## TiGeO4 (I-4m2), -2.4% biaxial strain in the (001) plane
PET-OMAD-S+D3(BJ) (machine-learned potential) results
κ_l,avg (300 K): 15.16 W/mK
in-plane (⊥ c) lattice thermal conductivity at 300 K: 17.97 W/mK
lattice contribution to the c-axis thermal conductivity at 300 K: 9.536 W/mK
mean κ_lat of the monoisotopic crystal at T = 300 K: 15.31 W/mK